HSE06 predicts that N on O's site next to Si on Hf's site in monoclinic HfO2 (P21/c) (in its lowest form at each charge) (remark: the supercell may bias an open shell's anisotropy; its two charges lie on unlike sites or axes; a charge isn't stable at this strain; not checked against measurements) has a defect level E(+2/-1) − E_v, hydrostatic strain with ΔV/V₀ = -1.5% of 2.189 eV, a (+2/-1) charge transition level above the VBM at +2% biaxial strain in the (001) plane of 2.221 eV and a Fermi level above E_V at which the stable charge state changes between +2 and -1, at +1% strain under uniaxial stress along [100] of 2.157 eV.
HSE06 gives Zr-site W (WZr) in monoclinic zirconium oxide (most stable configuration of each charge state) (remark: the supercell may bias an open shell's anisotropy; not checked against measurements) a defect level E(+2/+1) − E_v, hydrostatic strain with ΔV/V₀ = -1.5% of 2.968 eV, a defect level E(+2/+1) − E_v, hydrostatic strain with ΔV/V₀ = +1.5% of 2.977 eV, a (+2/+1) charge transition level above the VBM at -2% biaxial strain in the (001) plane of 3.106 eV, a (+2/+1) charge transition level above the VBM at +2% biaxial strain in the (001) plane of 2.928 eV, a Fermi level above E_V at which the stable charge state changes between +2 and +1, at -1% strain under uniaxial stress along [100] of 2.995 eV and a Fermi level above E_V at which the stable charge state changes between +2 and +1, at +1% strain under uniaxial stress along [100] of 2.926 eV.
HSE06 gives Mn on Hf's site in HfSiO4 (I41/amd) (in its lowest form at each charge) (remark: the supercell may bias an open shell's anisotropy; not checked against measurements) a defect level E(0/-1) − E_v, hydrostatic strain with ΔV/V₀ = -1.5% of 1.356 eV, a defect level E(0/-1) − E_v, hydrostatic strain with ΔV/V₀ = +1.5% of 1.248 eV, a (0/-1) charge transition level above the VBM at -2% biaxial strain in the (001) plane of 1.437 eV, a (0/-1) charge transition level above the VBM at +2% biaxial strain in the (001) plane of 1.194 eV, an ε(0/-1) − E_VBM for the lowest-energy orientation under [100] uniaxial stress at -1% strain of 1.317 eV and an ε(0/-1) − E_VBM for the lowest-energy orientation under [100] uniaxial stress at +1% strain of 1.244 eV.
HSE06 predicts that a Ga antisite on the N site (GaN) in gallium(III) nitride (GaN) (most stable configuration of each charge state) (remark: not checked against measurements) has a defect level E(0/-1) − E_v, hydrostatic strain with ΔV/V₀ = -1.5% of 2.730 eV, a defect level E(0/-1) − E_v, hydrostatic strain with ΔV/V₀ = +1.5% of 2.675 eV, a (0/-1) charge transition level above the VBM at -2% biaxial strain in the (001) plane of 2.794 eV, a (0/-1) charge transition level above the VBM at +2% biaxial strain in the (001) plane of 2.404 eV and an ε(0/-1) − E_VBM for the lowest-energy orientation under [100] uniaxial stress at +1% strain of 2.606 eV.
HSE06 predicts that Al-site Li (LiAl) in aluminium nitride (AlN) (most stable configuration of each charge state) (remark: not checked against measurements) has a defect level E(-1/-2) − E_v, hydrostatic strain with ΔV/V₀ = -1.5% of 1.808 eV, a defect level E(-1/-2) − E_v, hydrostatic strain with ΔV/V₀ = +1.5% of 1.796 eV, a (-1/-2) charge transition level above the VBM at -2% biaxial strain in the (001) plane of 1.924 eV, a (-1/-2) charge transition level above the VBM at +2% biaxial strain in the (001) plane of 1.642 eV, an ε(-1/-2) − E_VBM for the lowest-energy orientation under [100] uniaxial stress at -1% strain of 1.830 eV and an ε(-1/-2) − E_VBM for the lowest-energy orientation under [100] uniaxial stress at +1% strain of 1.773 eV.
HSE06 predicts that F on O's site next to a vacancy of Al in θ-Al2O3 (C2/m) (in its lowest form at each charge) (remark: the supercell may bias an open shell's anisotropy; not checked against measurements) has a defect level E(-1/-2) − E_v, hydrostatic strain with ΔV/V₀ = -1.5% of 1.828 eV, a defect level E(-1/-2) − E_v, hydrostatic strain with ΔV/V₀ = +1.5% of 1.792 eV, a (-1/-2) charge transition level above the VBM at -2% biaxial strain in the (001) plane of 1.700 eV, a (-1/-2) charge transition level above the VBM at +2% biaxial strain in the (001) plane of 1.839 eV, a Fermi level above E_V at which the stable charge state changes between -1 and -2, at -1% strain under uniaxial stress along [100] of 1.862 eV and a Fermi level above E_V at which the stable charge state changes between -1 and -2, at +1% strain under uniaxial stress along [100] of 1.754 eV.
HSE06 predicts that a substitutional Se impurity (SeC) in carbon (C) (Fd-3m, no. 227) (most stable configuration of each charge state) has a defect level E(+2/+1) − E_v, hydrostatic strain with ΔV/V₀ = -1.5% of 2.945 eV, a defect level E(+2/+1) − E_v, hydrostatic strain with ΔV/V₀ = +1.5% of 2.882 eV, a charge transition level ε(+2/+1) relative to the VBM at -2% biaxial strain in the (001) plane, most favorable defect orientation of 2.760 eV, a charge transition level ε(+2/+1) relative to the VBM at +2% biaxial strain in the (001) plane, most favorable defect orientation of 2.358 eV and an ε(+2/+1) − E_VBM for the lowest-energy orientation under [110] uniaxial stress at -1% strain of 2.815 eV.
HSE06 gives a La vacancy (VLa) in rhombohedral lanthanum aluminum oxide (most stable configuration of each charge state) (remark: rough, as the host's stress is far from linear; the supercell may bias an open shell's anisotropy; not checked against measurements) a defect level E(-1/-2) − E_v, hydrostatic strain with ΔV/V₀ = -1.5% of 0.653 eV, a defect level E(-1/-2) − E_v, hydrostatic strain with ΔV/V₀ = +1.5% of 0.657 eV, a (-1/-2) charge transition level above the VBM at +2% biaxial strain in the (001) plane of 0.624 eV and an ε(-1/-2) − E_VBM for the lowest-energy orientation under [100] uniaxial stress at -1% strain of 0.576 eV.
HSE06 predicts that O-site N (NO) in quartz (silicon dioxide) (P3221, no. 154) (most stable configuration of each charge state) (remark: the supercell may bias an open shell's anisotropy; not checked against measurements) has a defect level E(+1/0) − E_v, hydrostatic strain with ΔV/V₀ = -1.5% of 1.338 eV, a defect level E(+1/0) − E_v, hydrostatic strain with ΔV/V₀ = +1.5% of 1.344 eV, a (+1/0) charge transition level above the VBM at -2% biaxial strain in the (001) plane of 1.352 eV, a (+1/0) charge transition level above the VBM at +2% biaxial strain in the (001) plane of 1.323 eV, an ε(+1/0) − E_VBM for the lowest-energy orientation under [100] uniaxial stress at -1% strain of 1.343 eV and an ε(+1/0) − E_VBM for the lowest-energy orientation under [100] uniaxial stress at +1% strain of 1.333 eV.
HSE06 predicts that a pair made of a Si antisite on the N site and a H interstitial defect (Si_N–H_i) in β-trisilicon tetranitride (most stable configuration of each charge state) (remark: the pair may not be bound; not checked against measurements) has a defect level E(0/-2) − E_v, hydrostatic strain with ΔV/V₀ = -1.5% of 4.438 eV, a defect level E(0/-2) − E_v, hydrostatic strain with ΔV/V₀ = +1.5% of 4.515 eV, a (0/-2) charge transition level above the VBM at -2% biaxial strain in the (001) plane of 4.290 eV, a (0/-2) charge transition level above the VBM at +2% biaxial strain in the (001) plane of 4.609 eV, an ε(0/-2) − E_VBM for the lowest-energy orientation under [100] uniaxial stress at -1% strain of 4.420 eV and an ε(0/-2) − E_VBM for the lowest-energy orientation under [100] uniaxial stress at +1% strain of 4.477 eV.
HSE06 gives Si-site P (PSi) in sinoite (disilicon dinitride oxide) (most stable configuration of each charge state) (remark: not checked against measurements) a defect level E(+1/-1) − E_v, hydrostatic strain with ΔV/V₀ = -1.5% of 4.751 eV, a defect level E(+1/-1) − E_v, hydrostatic strain with ΔV/V₀ = +1.5% of 4.560 eV, a (+1/-1) charge transition level above the VBM at -2% biaxial strain in the (001) plane of 4.944 eV, a (+1/-1) charge transition level above the VBM at +2% biaxial strain in the (001) plane of 4.412 eV, a Fermi level above E_V at which the stable charge state changes between +1 and -1, at -1% strain under uniaxial stress along [100] of 4.690 eV and a Fermi level above E_V at which the stable charge state changes between +1 and -1, at +1% strain under uniaxial stress along [100] of 4.610 eV.
HSE06 gives a W interstitial defect (W_i) in 4H-carborundum (most stable configuration of each charge state) (remark: not checked against measurements) a defect level E(+1/0) − E_v, hydrostatic strain with ΔV/V₀ = -1.5% of 1.893 eV, a defect level E(+1/0) − E_v, hydrostatic strain with ΔV/V₀ = +1.5% of 1.910 eV, a (+1/0) charge transition level above the VBM at -2% biaxial strain in the (001) plane of 1.961 eV, a (+1/0) charge transition level above the VBM at +2% biaxial strain in the (001) plane of 1.704 eV, an ε(+1/0) − E_VBM for the lowest-energy orientation under [100] uniaxial stress at -1% strain of 1.857 eV and an ε(+1/0) − E_VBM for the lowest-energy orientation under [100] uniaxial stress at +1% strain of 1.841 eV.
HSE06 predicts that N on Ge's site in diamond-cubic Ge (Fd-3m) (in its lowest form at each charge) has a defect level E(+1/0) − E_v, hydrostatic strain with ΔV/V₀ = -1.5% of 0.249 eV, a defect level E(+1/0) − E_v, hydrostatic strain with ΔV/V₀ = +1.5% of 0.223 eV, a charge transition level ε(+1/0) relative to the VBM at -2% biaxial strain in the (001) plane, most favorable defect orientation of 0.148 eV, a charge transition level ε(+1/0) relative to the VBM at +2% biaxial strain in the (001) plane, most favorable defect orientation of 0.029 eV, an ε(+1/0) − E_VBM for the lowest-energy orientation under [110] uniaxial stress at -1% strain of 0.171 eV and an ε(+1/0) − E_VBM for the lowest-energy orientation under [110] uniaxial stress at +1% strain of 0.183 eV.
HSE06 gives a pair made of a H interstitial defect and a H interstitial defect (H_i–H_i) in zircon-type ZrSiO4 (most stable configuration of each charge state) (remark: the pair may not be bound; not checked against measurements) a defect level E(+2/0) − E_v, hydrostatic strain with ΔV/V₀ = -1.5% of 3.864 eV, a defect level E(+2/0) − E_v, hydrostatic strain with ΔV/V₀ = +1.5% of 3.873 eV, a (+2/0) charge transition level above the VBM at -2% biaxial strain in the (001) plane of 3.907 eV, a (+2/0) charge transition level above the VBM at +2% biaxial strain in the (001) plane of 3.810 eV, an ε(+2/0) − E_VBM for the lowest-energy orientation under [100] uniaxial stress at -1% strain of 3.882 eV and an ε(+2/0) − E_VBM for the lowest-energy orientation under [100] uniaxial stress at +1% strain of 3.859 eV.
HSE06 predicts that Mg-site B (BMg) in magnesia (MgO) (most stable configuration of each charge state) (remark: the supercell may bias an open shell's anisotropy; not checked against measurements) has a defect level E(+1/0) − E_v, hydrostatic strain with ΔV/V₀ = -1.5% of 5.682 eV, a defect level E(+1/0) − E_v, hydrostatic strain with ΔV/V₀ = +1.5% of 5.710 eV, a charge transition level ε(+1/0) relative to the VBM at -2% biaxial strain in the (001) plane, most favorable defect orientation of 5.627 eV, a charge transition level ε(+1/0) relative to the VBM at +2% biaxial strain in the (001) plane, most favorable defect orientation of 5.702 eV, an ε(+1/0) − E_VBM for the lowest-energy orientation under [110] uniaxial stress at -1% strain of 5.646 eV and an ε(+1/0) − E_VBM for the lowest-energy orientation under [110] uniaxial stress at +1% strain of 5.647 eV.
HSE06 gives a pair made of In-site Sn and an In vacancy (SnIn–VIn) in indium gallium zinc oxide (InGaZnO4) (P2/m, no. 10) (cation-ordered cell, minimum-energy defect configuration for every charge state) (remark: the supercell may bias an open shell's anisotropy; not checked against measurements) a defect level E(-1/-2) − E_v, hydrostatic strain with ΔV/V₀ = -1.5% of 1.251 eV, a defect level E(-1/-2) − E_v, hydrostatic strain with ΔV/V₀ = +1.5% of 1.284 eV, a (-1/-2) charge transition level above the VBM at -2% biaxial strain in the (001) plane of 1.327 eV, a (-1/-2) charge transition level above the VBM at +2% biaxial strain in the (001) plane of 1.193 eV, a Fermi level above E_V at which the stable charge state changes between -1 and -2, at -1% strain under uniaxial stress along [100] of 1.282 eV and a Fermi level above E_V at which the stable charge state changes between -1 and -2, at +1% strain under uniaxial stress along [100] of 1.251 eV.